When O₈SnSrV₂ (P-3m1, #164) is calculated with GGA-PBEsol (remark: without LO-TO splitting), the highest zone-center phonon frequency is 979 cm⁻¹.
We ran DFT-LDA on AlI₆Rh (C2, #5) and found that its volume is 31.7 Å³ per atom.
When InPtZr (F-43m, #216) is calculated with MS1, the density of states within about 0.2 eV of the Fermi level is 1.903 states/eV per atom and the mean Fermi velocity is 1.640 10⁵ m/s.
We ran evGW0@r²SCAN on ordered WSe₁.₅Te₀.₅ (P3m1, #156) (ε_biax = -1.5% in the (0001) plane) and found that its theoretical smallest direct gap is 1.817 eV.
When Co₃Fe₂Mn (P4/mmm, #123) (ε_biax = +2.4% in the (110) plane) is calculated with r²SCAN, the density of states within about 0.2 eV of the Fermi level is 0.238 states/eV per atom, the spin polarisation near the Fermi level is 21.30 %, the largest spin moment on one atom is 3.448 μB, the energy relative to the unstrained cell is 16.55 meV/atom and the mean in-plane stress, positive in tension is 8.987 GPa.
When AlAsGaSb (P3m1, #156) (under biaxial strain of -3.6% in the (0001) plane, other dimensions fixed) is calculated with r²SCAN, the theoretical smallest direct gap is 0.979 eV.
When Al₂As₃In₃Sb₂ (R3m, #160) is calculated with r²SCAN, the lowest optical phonon at the zone centre (negative if imaginary) is 29.97 cm⁻¹.
We ran HSE on Ba₂Bi₂O₅ (P2₁/c, #14) (remark: without LO-TO splitting) and found that its highest zone-center phonon frequency is 606 cm⁻¹.
We ran optPBE-vdW on BLiO₃Zn (P-1, #2) (remark: doubtful: it includes the strain energy of another functional's geometry) and found that its formation energy is -2.25 eV per atom.
We ran DFT-LDA on Bi2Te3-type In₂Te₃ (+1.5% [11-20] uniaxial strain) and found that its theoretical band gap is 0.00 eV. When unstrained In2Te3 (F-43m) is measured, the band gap is 1.04 eV (298 K, indirect).
When AlNbO₄ (Cmmm, #65) (-1.5% [100] uniaxial strain) is calculated with SCAN+rVV10, the energy relative to the unstrained cell is 4.786 meV/atom and the uniaxial stress, positive in tension is -9.644 GPa.
When TaTe2H (R3m) is calculated with DFT-LDA, the formation energy is -0.50 eV per atom.
We ran GGA-PBEsol on F₈LaSrY (C2, #5) and found that its mean electronic relative permittivity is 2.612 and its long-wavelength refractive index (mean over directions) is 1.616.
When PtPd3 (Cmmm) is calculated with PET-OMAD-S (machine-learned potential), the formation energy is -0.03 eV per atom.
When GaV (Cmcm, #63) (ε_biax = -1.5% in the (001) plane) is calculated with r²SCAN, the density of states within about 0.2 eV of the Fermi level is 0.440 states/eV per atom, the mean Fermi velocity is 3.064 10⁵ m/s, the energy relative to the unstrained cell is 4.604 meV/atom and the mean in-plane stress, positive in tension is -3.723 GPa.
When Ag₃Ru₃W₂ (Amm2, #38) (at the lattice parameters of W₂Ru₃Ir₃) is calculated with DFT-LDA, the density of states within about 0.2 eV of the Fermi level is 0.610 states/eV per atom.
When Cu2ZnSnSeSTe2 (Cm) is calculated with r²SCAN+D3(BJ)-ATM, the density of states within about 0.2 eV of the Fermi level is 0.070 states/eV per atom.
When Br₆Cs₂NaSb (Fm-3m, #225) is calculated with GGA-PBEsol (remark: without LO-TO splitting), the highest zone-center phonon frequency is 172 cm⁻¹.
We ran HSE on Mg₂S₄TeZn₃ (R3m, #160) (under biaxial strain of +1.5% in the (0001) plane, other dimensions fixed) and found that its mean distance to the nearest neighbour is 2.421 Å, its shortest distance from Te to its first shell of neighbours is 2.682 Å and its longest distance from Te to its first shell of neighbours is 2.793 Å.
We ran SCAN+rVV10 on MoS₆SnW (Cm, #8) (uniaxial ε_[010] = +2%, ε⊥ = 0) and found that its theoretical band gap is 0.52 eV.
We ran SevenNet-l3i5 (machine-learned potential) on NbVN (P4/nmm) and found that its formation energy is -0.85 eV per atom.
We ran PET-OMAD-S (machine-learned potential) on BaP₂Rh₂ (I4/mmm, #139) and found that its bulk modulus is 87 GPa.
We ran HSE on Ag₂AlLaMg (I-4m2, #119) (at the lattice parameters of MgLaCu₂Al) and found that its density of states within about 0.2 eV of the Fermi level is 0.612 states/eV per atom.
When MoNbSe₃Te (P3m1, #156) is calculated with rVV10 (remark: without LO-TO splitting), the highest zone-center phonon frequency is 288 cm⁻¹.
When Hg6STe5 (C222) is calculated with Stillinger-Weber (force field), the shear modulus (Hill average) is 15.39 GPa, the Young's modulus (Hill average) is 41.51 GPa, the Poisson's ratio (Hill average) is 0.348, the longitudinal speed of sound in a polycrystal is 2.861 km/s, the transverse speed of sound in a polycrystal is 1.381 km/s and the elastic Debye temperature is 145.4 K.
When AuBa₂Sr (Amm2, #38) is calculated with r²SCAN+SOC, the volume is 47.9 Å³ per atom.
When RhCu5 (P2/m) is calculated with optB88-vdW, the density of states within about 0.4 eV of the Fermi level is 0.547 states/eV per atom.
When ordered CdCl₁.₅Br₀.₅ (Pmm2, #25) is calculated with HSE06+D3(BJ), the theoretical band gap is 3.84 eV.
We ran r²SCAN on CsIr₃Rb₂S₆ (Cm, #8) and found that its formation energy is -0.84 eV per atom.
When Sn3Pb3Si2 (P3m1) is calculated with HSE, the lowest optical phonon at the zone centre (negative if imaginary) is 21.85 cm⁻¹.
We ran PET-OMat-S (machine-learned potential) on Cd₂Hg₂SSe₂Te (Amm2, #38) and found that its shear modulus (Hill average) is 13.75 GPa, its Young's modulus (Hill average) is 37.11 GPa, its Poisson's ratio (Hill average) is 0.349, its longitudinal speed of sound in a polycrystal is 3.062 km/s, its transverse speed of sound in a polycrystal is 1.474 km/s and its elastic Debye temperature is 157.1 K.
We ran PET-OMat-S (machine-learned potential) on Sr4IrAu (P4/mmm) and found that its elastic constant C44 is 8.03 GPa, its Poisson's ratio (Hill average) is 0.305, its longitudinal speed of sound in a polycrystal is 2.893 km/s, its transverse speed of sound in a polycrystal is 1.531 km/s and its elastic Debye temperature is 156.2 K.